First-principles data

When Zn at the Σ11 (113)[1-10] symmetric tilt grain boundary in fcc Rh (substituting on the most compressed Rh site, one solute atom per 0.84 nm²) is calculated with r²SCAN (remark: this method missed its lab check), the energy change on moving the solute from a substitutional site in bulk Rh to the segregation site is -0.02 eV.

We ran LAK + Boltzmann transport with a constant mean free path on Ba2 Bi3 (space group Immm) (r2SCAN-relaxed structure, a < b < c) (remark: the same calculation in r2SCAN missed its lab check; without dispersion, so weakly bound layers or chains may lie too far apart; a component's sign depends on the scattering that is assumed; so anisotropic that a polycrystal's value can lie far from the mean) and found that its low-field Hall coefficient R_0 for H ∥ a at T = 295 K is 4.73 ×10⁻¹⁰ m³/C, its ordinary Hall coefficient for B ∥ b and ω_cτ ≪ 1 at 295 K (R_H < 0 for electrons) is 27.5 ×10⁻¹⁰ m³/C, its ordinary Hall coefficient R_0 in the low-field limit (T = 295 K, H ∥ c, negative for electrons) is 7.80 ×10⁻¹⁰ m³/C and its direction-averaged ordinary low-field Hall coefficient R_H at 295 K (negative for electrons) is 13.3 ×10⁻¹⁰ m³/C.

When Bi3 In5 (space group I4/mcm) (relaxed using the r2SCAN functional) is calculated with LAK (remark: without dispersion, so weakly bound layers or chains may lie too far apart), the specific Sharvin conductance, (001) plane is 0.320 ×10¹⁵ S/m², the specific Sharvin conductance, (100) plane is 0.394 ×10¹⁵ S/m², the specific Sharvin conductance, (110) plane is 0.383 ×10¹⁵ S/m², the specific Sharvin conductance, (101) plane is 0.381 ×10¹⁵ S/m² and the specific Sharvin conductance, (111) plane is 0.384 ×10¹⁵ S/m².

When the reaction Al* + F* + SiCl4(g) → AlCl* + SiFCl3(g) at a top Al atom (originally bonded to 4 F and 2 O) on amorphous AlOF (restructured surface, 1.39 nm² supercell) is calculated with HSE06-D3(BJ)//r²SCAN+rVV10 (remark: not checked against measurements; one site of one small amorphous model), the ligand uptake energy (negative = exothermic) is -0.32 eV.